Compound & Theory & Result \\
\hline
vapor-phase oxidative addition (OA) step NiCl₂ + SiH₂Cl₂ → Ni(SiH₂Cl)Cl₃ & ωB97X-D3(BJ) & Hirshfeld charge q_Ni in reactant 1 0.41 e; r(Si-Cl) for the reacting bond of reactant 2 2.04 Å; Si–Cl Mayer bond order in the second reactant (reacting bond) 1.18; Hirshfeld partial charge on the Si atom of the second reactant 0.35 e \\
vapor-phase oxidative addition (OA) step NiCl₂ + HBr → NiHBrCl₂ & ωB97X-D3(BJ) & Hirshfeld charge q_Ni in reactant 1 0.41 e; r(Br-H) for the reacting bond of reactant 2 1.42 Å; Br–H Mayer bond order in the second reactant (reacting bond) 0.99; Hirshfeld partial charge on the Br atom of the second reactant -0.10 e \\